formula	symmetry	case	functional	remark	result
tetragonal ordered Mg0.5Zn0.5Se	P-4m2, #115	Re dopant on a Mg site (Re_Mg), an ordered alloy	r2SCAN+rVV10 with HSE06 band edges	a further charge may be stable	lowest stable charge state 0.00 e
h-boron nitride	-	Al–C defect pair (Al_B–C_B), at the measured lattice, charge -1, atom: Al with 3 N at 1.81 to 1.87 Å and 1 B at 2.18 Å, part of the defect	DFT (r2SCAN)	-	net Bader charge on Al in the ground state 2.23 e
amorphous ZrSiO4	-	one N2 molecule, at one cell's bottleneck, in a ring of 5 Zr, 4 Si and 9 O atoms, centred 1.87 Å from the nearest atom of the undisturbed glass, closest contact N to O 2.45 Å	r2SCAN on r2SCAN+rVV10 geometries	not checked against measurements; a learned potential made the glass; bonds of the glass change	permeation activation energy EP (maximum along the most favorable pathway through the glass, measured from the free gas) 1.64 eV; energy barrier for diffusion along the easiest path through the glass (highest point minus lowest-energy site) 1.12 eV
gaseous Ni(dmae)2⁻	-	anion of: bis(2-dimethylaminoethoxo)nickel	ωB97M-V//ωB97X-D3(BJ)	-	spin multiplicity of the ground state 2
HfZrO4	Pc	Ga on Hf's site next to a vacancy of O, on the O site with 2 Hf + 1 Zr neighbours at a mean 2.11 Å, net spin 0 μB at charge +1 and 1 μB at charge 0, in a metastable form at charge +1	DFT (r2SCAN)	one charge is never the lowest (negative U); such values missed their lab check	Franck–Condon shift dFC in charge state +1, from the geometry of charge state 0 1.37 eV; Huang–Rhys factor S for relaxation in charge state +1 from the geometry of charge state 0 43; effective mode energy in charge state +1, one-dimensional +1/0 configuration coordinate 27 meV; Franck–Condon shift dFC in charge state 0, from the geometry of charge state +1 1.08 eV; Huang–Rhys factor S for relaxation in charge state 0 from the geometry of charge state +1 36; effective mode energy in charge state 0, one-dimensional +1/0 configuration coordinate 24 meV
non-crystalline In–Ga–Zn oxide with [In]:[Ga]:[Zn] = 1:4:1	-	O atom (bonded to 1 In, 2 Ga and 1 Zn; 2.75 Å from the defect) at an O vacancy holding two H (charge +2; as one H on metal and a hydroxyl; the missing O was bonded to 3 Ga and 1 Zn; nearest metals Ga at 1.8 Å, Ga at 2.0 Å, Ga at 2.4 Å, Zn at 2.7 Å and Ga at 3.5 Å)	DFT (r2SCAN)	not checked against measurements; a learned potential made the glass; without the cell's charged background, about 0.2 eV higher per unit of positive charge; with the core hole its sign may differ	O 1s binding energy shift in the initial-state approximation, relative to the O mean in the pristine film 0.32 eV; defect-induced initial-state shift in the O 1s binding energy of the same atom 0.20 eV
gaseous Hf(vinyl)(NMe2)3	-	name: tris(dimethylamido)(vinyl)hafnium	binary-encounter-Bethe (BEB) theory on Hartree-Fock orbitals with an ωB97M-V threshold	not checked against measurements	Maxwellian electron-impact ionization rate coefficient at Te = 2 eV 1.4e-15 m³/s; Maxwellian electron-impact ionization rate coefficient at Te = 3 eV 8.6e-15 m³/s; Maxwellian electron-impact ionization rate coefficient at Te = 5 eV 4.8e-14 m³/s; Maxwellian electron-impact ionization rate coefficient at Te = 10 eV 2.3e-13 m³/s
self-trapped holes (a peroxide at charge +2) in amorphous Ga-Zn oxide (Ga:Zn = 1:2)	-	on atoms within a few Å of an O site at the top of the valence band, originally bonded to Zn at 1.94 Å, Zn at 1.95 Å, Zn at 1.99 Å, Zn at 2.04 Å	DFT (r2SCAN)	a learned potential made the glass; not checked against measurements, and a related check on crystals missed; a single hole may be bound too weakly; one site in one model; the holes would rather be in the valence band	charge-state transition level (+1/+2) under the CBM 2.35 eV; charge-state transition level (0/+1) under the CBM 1.76 eV; charge-state transition level (+1/+2) referenced to the VBM -0.79 eV; charge-state transition level (0/+1) referenced to the VBM -0.20 eV
Si substituting for Ti at the Σ5 (210)[001] symmetric tilt grain boundary in rock-salt TiN	-	one solute atom per 0.80 nm²	DFT-PBEsol	not checked against measurements	solute-induced change in the work of separation per solute atom in the Rice-Wang model, lowest-energy site on either fracture surface (negative = embrittling) -0.53 eV
reaction MoCp(CO)2(NO)* → MoCp(CO)(NO)* + CO* on Mo(110) precovered with 4.6 NH per nm²	-	1.75 nm² cell	harmonic transition-state theory on r2SCAN+rVV10//rev-vdW-DF2	the same calculation in rev-vdW-DF2 missed its lab check on clean surfaces' barriers; may be too fast, as any rise to the separated fragments isn't counted	log10 of the reactive sticking probability at 300 °C, assuming no blocking by the layer 0.0
a single Ge adatom on bare AlN(10-10)	-	-	transition-state theory on PBEsol with r2SCAN+rVV10's prefactor	the same calculation in r2SCAN+rVV10 missed its lab check on barriers; assumes that the spin changes freely along the path	adatom hop rate per path along the easy diffusion direction at 25 °C 1.7e+07 s⁻¹; adatom hop rate per path along the easy diffusion direction at 100 °C 1.9e+08 s⁻¹; adatom hop rate per path along the easy diffusion direction at 250 °C 2.9e+09 s⁻¹; adatom hop rate per path along the easy diffusion direction at 400 °C 1.3e+10 s⁻¹
SiO2(101) (α-cristobalite, 4.9 single silanols/nm²)	-	band of the O-H stretch of weakly hydrogen-bonded OH bonded to Si (the lower in wavenumber of 2 such; 2 modes per cell) at the reacting site before the step O-H* + MoCl5 → O-MoCl4* + HCl, 1.6 nm² cell	rev-vdW-DF2	-	average length of the stretching bonds 0.981 Å
clean Ru(0001)	-	C atom (bonded to 2 H, N and C; C-N 1.47 Å, C-C 1.53 Å; one of 3 alike) of intact adsorbed Zr(NEtMe)4, coverage 0.63 per nm²	r2SCAN+rVV10	-	shortest C–H bond 1.09 Å; length of the longest carbon–hydrogen bond 1.13 Å; height above the topmost non-hydrogen atom of the adsorbate-free surface 2.6 Å
Si2Cl6 adsorbed on amorphous HfO2 with 6.7 F per nm²	-	coverage 0.84 per nm², reacted: split into Si2FCl5 (with F from the surface, on Hf) and Cl (on Hf), 1 Si-Cl bond opened	HSE06-D3//r2SCAN+rVV10	not checked against measurements; one small patch, and a learned potential made the glass; the surface is metastable, as it has a lower form; other products may be lower	adsorption energy with surface reaction, referenced to the gas-phase molecule (exothermic negative) -1.48 eV
glassy InGaZnO4	-	In atom (bonded to 6 O; 2.93 Å from the defect) at an O vacancy with one H 2.3 Å away (charge -1; as H on metal; the missing O was bonded to 1 In and 2 Ga; the metals nearest to the vacant site are Ga at 1.5 Å, Zn at 1.6 Å, Zn at 2.3 Å, Ga at 2.5 Å and Ga at 3.0 Å)	HSE06 on r2SCAN geometries	such values missed their lab check, which had only other elements; a learned potential made the glass; metals trap two of the electrons, and in HSE06 such forms are almost never as stable as charge +1; the sign means little, as η is near 1	¹¹⁵In NQCC (C_Q) 158 MHz
rutile (titanium dioxide)	-	F–vacancy defect pair (F_O–Va_Ti), charge -3	DFT (r2SCAN)	such values missed their lab check	initial-state O 1s core-level shift ΔEB with respect to the perfect crystal for the atom at 2.2 Å from the defect centre -0.24 eV; initial-state EB(defective) − EB(pristine) for O 1s, averaged over 2 atoms 2.3 Å from the defect center -0.12 eV; initial-state O 1s core-level shift ΔEB with respect to the perfect crystal for the atom at 2.5 Å from the defect centre -0.35 eV; mean O 1s BE shift vs. defect-free bulk in the initial-state approximation (2 atoms 3.0 Å from the defect centre, lower-valued of 2 groups at this distance) -0.03 eV; initial-state ΔEB(O 1s) w.r.t. perfect crystal (avg. of 2 atoms at r = 3.0 Å from defect center, higher-valued of 2 site types at this r) 0.08 eV; initial-state O 1s core-level shift ΔEB with respect to the perfect crystal for the atom at 3.2 Å from the defect centre -0.34 eV